Computed values

Formula	Theory	Remark	Formation energy w.r.t. CH4(g) + H2O(g) + H2(g) [eV]
CH2OH adsorbed on the Si-terminated TaSi2(10-12) surface	RPBE//rev-vdW-DF2	the same calculation in rev-vdW-DF2 missed its lab check	1.45